1. TmPd₂In (Fm-3m): r2SCAN meta-GGA CIELAB lightness L* 80, color coordinate a* 3, CIELAB yellow-blue coordinate b* 37, colour coordinate C* (CIELAB) 37